At the r2SCAN on HSE06 geometries level, Na incorporated on the Hf sublattice (Na_Hf) in m-hafnia (charge -2, spin 1/2, about C1 symmetry, nucleus: O with 1 O at 2.15 Å and 4 Hf at 2.19 to 2.31 Å, 2.15 Å from the atom with the most spin) (remark: this charge is never the stable one) shows a nuclear quadrupole coupling constant of ¹⁷O of -4.26 MHz and a spin-up minus spin-down electron count in the atom's Voronoi cell of 0.279 electrons.
According to r2SCAN on HSE06 geometries, the Al-H pair (Al_Si–H_i) in low quartz (silica) (charge +1, spin 1/2, about C1 symmetry, nucleus: O with 2 Si at 1.59 to 1.63 Å, 2.62 Å from the atom with the most spin) (remark: HSE06, which gave the structure, may spread the hole too far) has a nuclear quadrupole coupling constant of ¹⁷O of -4.89 MHz and a spin-up minus spin-down electron count in the atom's Voronoi cell of 0.032 electrons.